{"compound": "rutile-type TiO₂(110) fluorinated to 5.2 terminal F and 5.2 bridging F per square nanometer", "system": "etch step *TiF + *O + HF(g) + HF(g) → *TiF-F + *O-H + HF(g) (HF splitting its H-F bond over TiF and O, with a second HF as the proton's relay), surface area of 1.15 nm² per cell", "method": "rev-vdW-DF2//r²SCAN+rVV10", "remark": "not checked against measurements; other bonds change too; sensitive to the slab's thickness; the surface is metastable, as it has a lower form", "overall reaction energy at the most favorable site found, separated reactants to separated products [eV]": 0.07}
{"compound": "amorphous InGaZnO4 of low density (5.24 g/cm³)", "system": "O atom (bonded to 2 In and 1 Ga at 1.82 to 2.12 Å), defect-free, quenched sample 4", "method": "HSE06 on r²SCAN geometries", "remark": "such values missed their lab check; a learned potential made the glass", "C_Q (e²qQ/h) of ¹⁷O [MHz]": 5.95}